DFT results

Task: estimate the rev-vdW-DF2 result for phosphorus incorporated at one Al lattice site 5.8 Å beneath the RuAl(100) surface (Al-terminated) (remark: this method missed its lab check on pure metals).
Answer: reaction energy of P-for-Al substitution by PH3 gas, with 3/2 H2(g) and solid Al as by-products -0.43 eV

Task: estimate the LAK on r²SCAN geometries result for an O atom (of a hydroxyl; neighbours Ga at 1.92 Å (which has 4 O), Zn at 2.04 Å (4 O), In at 2.47 Å (6 O); H at 1.002 Å; 1.0 Å from the defect) at interstitial H (charge +1; as a hydroxyl; nearest metals Zn at 2.2 Å, Ga at 2.4 Å, In at 2.5 Å, In at 2.8 Å and In at 2.9 Å) in non-crystalline In–Ga–Zn oxide with [In]:[Ga]:[Zn] = 5:1:3 (remark: such values missed their lab check; a learned potential made the glass).
Answer: NQCC C_Q for ¹⁷O -4.46 MHz and electric-field-gradient (EFG) asymmetry η 0.55

Task: estimate the r²SCAN result for H at the Σ3 (112)[1-10] symmetric tilt grain boundary in fcc Al (one solute atom per 0.78 nm²) (remark: not checked against measurements).
Answer: free-surface segregation energy of an interstitial solute in bulk aluminum (Al), solute at its post-cleavage position without relocation (negative if favourable) -0.74 eV

Task: estimate the ωB97M-V//ωB97X-D3(BJ) result for the gas-phase reaction RhCl2(OH)⁻ → RhCl2 + OH⁻ (remark: not checked against measurements).
Answer: E_diss at 0 K 4.10 eV

Task: estimate the PBEsol on r²SCAN geometries result for slip by 1/3[-1-123] on (11-22) in Y in P63/mmc (remark: not checked against measurements).
Answer: unstable stacking-fault energy, relaxed only along the normal 704 mJ/m²

Task: estimate the r²SCAN result for As substituting for Si at the Σ3 (111)[1-10] symmetric tilt boundary in fluorite NiSi2 (on the Si site under the strongest compression, 1 solute/0.88 nm²) (remark: not checked against measurements).
Answer: energy of the segregated solute minus that of the solute on a substitutional site in bulk NiSi2 0.09 eV

Task: estimate the r²SCAN result for an O atom (bonded to 1 In and 2 Ga; 3.60 Å from the defect) at an O vacancy (charge 0; the missing O was bonded to 1 In, 1 Ga and 1 Zn; nearest metals In at 1.6 Å, Ga at 1.7 Å, Zn at 1.8 Å, In at 3.7 Å and Zn at 4.0 Å) in amorphous InGaZnO4 of low density (4.75 g/cm³) (remark: such values missed their lab check; a learned potential made the glass).
Answer: NQCC C_Q for ¹⁷O 3.95 MHz and electric-field-gradient (EFG) asymmetry η 0.17

Q: What does r²SCAN+rVV10 give for the reaction RuCp2 → Ru(C5H5)* + C5H5* (dissociative adsorption) on adsorbate-free Ru(0001) (1.01 nm² surface cell) (remark: not checked against measurements)?
A: The reaction energy relative to the separated reactants is -3.38 eV and the reaction energy relative to the separated reactants, product at the best site found is -3.62 eV.

Q: What does HISS + transition-state theory with r²SCAN prefactors give for an O vacancy holding two H in amorphous In-Ga-Zn oxide (In:Ga:Zn = 3:2:1) (mean over sites) (remark: a learned potential made the glass; not checked against measurements; in r2SCAN it would probably ionise first at some sites)?
A: The log10 of the lowest-barrier reaction rate (per second) from two H on metals to one H on metal and a hydroxyl at 100 °C in charge state 0 is -6.2, the log10 of the lowest-barrier reaction rate (per second) from two H on metals to one H on metal and a hydroxyl at 250 °C in charge state 0 is -0.7 and the log10 of the lowest-barrier reaction rate (per second) from two H on metals to one H on metal and a hydroxyl at 400 °C in charge state 0 is 2.4.

Q: What does r²SCAN+rVV10//rev-vdW-DF2 give for the reaction SiClN(CH3)2* → SiN(CH3)2* + Cl* on Si-terminated ZrSi2(021) (axes c < a < b) (remark: not checked against measurements)?
A: The ΔE of reaction with adsorbates at infinite separation is -0.86 eV.

Q: What does r²SCAN+rVV10 give for trifluoroacetylacetone (enol) adsorbed on amorphous SiO2 with 4.1 OH per nm² (molecular adsorption, coverage 0.69 nm⁻²) (remark: one small patch, and a learned potential made the glass; the surface is metastable, as it has a lower form)?
A: The net atoms-in-molecules (Bader) charge on the adsorbate is 0.01 e and the adsorption-induced vacuum level shift is -0.18 eV.

Task: estimate the HSE06 ΔSCF on r²SCAN+rVV10 geometries result for an N atom (bonded to 2 C and Sn; N-C 1.44 to 1.46 Å, N-Sn 2.06 Å; one of 2 alike) of intact adsorbed Sn(NMe2)4 on bare Si(100), with buckled dimers (p(2×2)) (coverage 0.85 per nm²) (remark: its lab check passed, but had no case like this; at best metastable, as a reacted form is lower).
Answer: N 1s core ionization energy (relative to the vacuum level of the surface with no adsorbate, calibrated using one experimental peak) 403.16 eV

Q: What does ωB97M-V//ωB97X-D3(BJ) give for the gas-phase reaction WF6 + SiF(OH)(OSiH3)2 → W(OSiF(OSiH3)2)F5 + HF (second reactant: a molecular model of a silanol beside a fluoride; surface modeled: silica)?
A: The Eckart-barrier tunneling enhancement factor at the highest saddle point at 100 °C is 1.1, the Eckart-barrier tunneling enhancement factor at the highest saddle point at 200 °C is 1.1, the Eckart-barrier tunneling enhancement factor at the highest saddle point at 300 °C is 1 and the Eckart-barrier tunneling enhancement factor at the highest saddle point at 400 °C is 1.

Q: What does ωB97M-V without VV10//ωB97X-D3(BJ) give for gaseous B(SH)3 (name: tris(sulfanyl)borane) (remark: not checked against measurements)?
A: The mean electronic polarisability at zero frequency is 11.7 Å3.

Task: estimate the r²SCAN result for an In atom (bonded to 5 O; to 4 O without the defect; 3.33 Å from the defect) at interstitial H (charge -1; as H on metal; nearest metals Zn at 1.7 Å, In at 1.9 Å, In at 3.0 Å, In at 3.3 Å and Ga at 3.4 Å) in non-crystalline In–Ga–Zn oxide with [In]:[Ga]:[Zn] = 3:1:1 (remark: such values missed their lab check, which had only other elements; a learned potential made the glass; usually not the lowest form at this charge).
Answer: C_Q(¹¹⁵In) 260 MHz and electric-field-gradient (EFG) asymmetry η 0.35

Q: What does LAK on r²SCAN geometries give for an In atom (neighbours O at 2.09, 2.10, 2.13, 2.14 and 2.16 Å; nearest metal Zn at 3.28 Å; 5.2 Å from the defect) at an O vacancy (charge +1; the missing O was bonded to 1 In, 1 Ga and 2 Zn; nearest metals Ga at 2.0 Å, Zn at 2.1 Å, Zn at 2.3 Å, In at 2.6 Å and Ga at 3.3 Å) in amorphous In-Ga-Zn oxide (In:Ga:Zn = 3:1:2) (remark: not checked against measurements; a learned potential made the glass; the isotropic part lacks core polarization; this form is never the stable one in HSE06)?
A: The ¹¹⁵In Fermi contact hyperfine coupling is 46.5 MHz, the ¹¹⁵In A-tensor principal value (smallest by absolute value) is 45.0 MHz, the second-strongest principal hyperfine coupling to the indium-115 nucleus is 45.4 MHz and the largest-magnitude principal value of the ¹¹⁵In hyperfine tensor is 49.0 MHz.

Task: estimate the PBEsol result for vacancies created by randomly removing Zr atoms in zirconium monosilicide in Cmcm (Zr-site fraction 12%, overall site fraction 6.2/100).
Answer: typical spacing from one zirconium atom to the closest other zirconium atom 3.35 Å, typical interatomic distance from zirconium to the closest silicon atom 2.70 Å and typical spacing from one silicon atom to the closest other silicon atom 2.42 Å

Task: estimate the B2GP-PLYP-D3(BJ)//ωB97X-D3(BJ) result for the gas-phase ion-pair formation e⁻ + ZnH(tBu) → Zn(tBu)⁺ + H⁻ + e⁻ (remark: not checked against measurements).
Answer: minimum energy thermochemically required for the reaction at 0 K 9.10 eV

Q: What does ωB97X-D3(BJ) give for the gas-phase oxidative addition WCp2 + H2 → WH2Cp2 (remark: spin-contaminated)?
A: The activation entropy ΔS‡ at 298 K and 1 bar for the singlet pathway from isolated reactants is -111.7 J/(mol K) and the change in zero-point energy on going from the free reactants to the singlet transition state is 4.2 kJ mol⁻¹.

Q: What does HSE06 give for Si-site I in B20 ruthenium monosilicide?
A: The r_min(I–Ru), charge state q = +3 is 2.45 Å, the off-centre displacement of the I atom at charge +3 is 0.04 Å, the r_min(I–Ru), charge state q = +2 is 2.46 Å, the off-centre displacement of the I atom at charge +2 is 0.01 Å, the r_min(I–Ru), charge state q = +1 is 2.47 Å and the off-centre displacement of the I atom at charge +1 is 0.02 Å.

Task: estimate the RPBE//rev-vdW-DF2 result for cleavage of iodine from surface-bound SiCl2I2, with SiCl2I and I both staying adsorbed, on tetragonal MoSi2(112) terminated by silicon.
Answer: TS energy vs. gas-phase reactant 0.27 eV

Task: estimate the rev-vdW-DF2//r²SCAN+rVV10 result for the reaction [C5H7O2]* + MoF6 → F* + [C5H7O2]MoF5* at a full inhibitor layer of acetylacetone (enol) (bound by Hacac → C5H7O2* + ½ H2; 2.7 per nm²) on bare W(110) (1.48 nm² cell) (remark: not checked against measurements; from a constrained structure, not a true saddle; its electronic state is in doubt; the adsorbed precursor is ionized, so this holds only at about one per cell).
Answer: activation barrier from the adsorbed state 1.24 eV

Q: What does rev-vdW-DF2 give for subsurface interstitial H under the Ni-terminated δ-Ni2Si(100) surface (axes b < a < c, 1.9 H atoms/nm², most stable site 2.15 to 4.3 Å deep)?
A: The largest host-lattice atomic displacement u_max is 0.15 Å and the elastic strain energy stored in the host lattice is 0.13 eV.

Q: What does r²SCAN-D4//ωB97X-D3(BJ) give for the gas-phase ion-pair formation e⁻ + MoClBr2 → MoClBr⁺ + Br⁻ + e⁻ (remark: not checked against measurements)?
A: The minimum energy thermochemically required for the reaction at 0 K is 8.52 eV.

Task: estimate the PBE0-D3(BJ)//ωB97X-D3(BJ) result for the W(CO)(NO)⁻ + CO channel of dissociative attachment to W(CO)2(NO) in the gas phase (remark: not checked against measurements).
Answer: minimum energy thermochemically required for the reaction at 0 K 0.44 eV

Task: estimate the transition-state theory on r²SCAN-D4//PBE0-D3(BJ) with Lindemann falloff result for the gas-phase reaction AlH2(CH3CH(CH3)O) → AlH2(CH3) + CH3CHO (remark: the same calculation in ωB97M-V missed its lab check on main-group rates; the saddle lies below the separated products).
Answer: lg(k/s⁻¹) at 300 °C in 100 Pa of N2 0.5

Q: What does PBE0-D3(BJ)//ωB97X-D3(BJ) give for free-electron attachment to gas-phase Co(NH2) producing the atomic cobalt anion and neutral NH2 (remark: not checked against measurements)?
A: The minimum energy thermochemically required for the reaction at 0 K is 1.84 eV.

Task: estimate the RPBE//rev-vdW-DF2 result for the O-transfer step from adsorbed HCHO to the Ni(111) surface, HCHO* → CH2* + O* (remark: not checked against measurements).
Answer: ΔE of reaction with adsorbates at infinite separation -0.39 eV

Task: estimate the LAK on r²SCAN geometries result for an In atom (bonded to 6 O; 3.52 Å from the defect) at an O vacancy holding one H (charge -1; as H on metal; the missing O was bonded to 1 In, 2 Ga and 1 Zn; nearest metals Ga at 1.8 Å, In at 2.0 Å, In at 2.2 Å, Zn at 2.5 Å and In at 3.2 Å) in non-crystalline In–Ga–Zn oxide with [In]:[Ga]:[Zn] = 1:2:1 (remark: such values missed their lab check, which had only other elements; a learned potential made the glass; the structure isn't a minimum in HSE06; metals trap two of the electrons, and in HSE06 such forms are almost never as stable as charge +1).
Answer: C_Q(¹¹⁵In) -408 MHz

Task: estimate the scalar-relativistic r²SCAN result for an isolated He⁰–Tc⁰ atom pair (energies in the center-of-mass system, collision at zero impact parameter, lowest state found) (remark: not checked against measurements; r2SCAN's free Tc atom has a configuration that isn't the lowest in CCSD(T)).
Answer: classical turning point at 1 eV 1.780 Å, classical turning point at 3 eV 1.408 Å, classical turning point at 10 eV 1.115 Å, classical turning point at 30 eV 0.877 Å and classical turning point at 100 eV 0.631 Å

Task: estimate the scalar-relativistic CCSD(T) result for an isolated P⁰–As⁰ atom pair (lowest potential curve found, separated-atom asymptote set to zero) (remark: not checked against measurements).
Answer: pair potential V(r) at r = 0.5 Å 994.7 eV, pair potential V(r) at r = 0.6 Å 558.4 eV, pair potential V(r) at r = 0.7 Å 318.9 eV, pair potential V(r) at r = 0.8 Å 193.4 eV, pair potential V(r) at r = 0.9 Å 123.5 eV and pair potential V(r) at r = 1 Å 81.02 eV

Task: estimate the PBE0-D3(BJ)//ωB97X-D3(BJ) result for the gas-phase dissociative electron attachment e⁻ + Cr(CO)6 → Cr(CO)5⁻ + CO (remark: not checked against measurements).
Answer: minimum energy thermochemically required for the reaction at 0 K -0.34 eV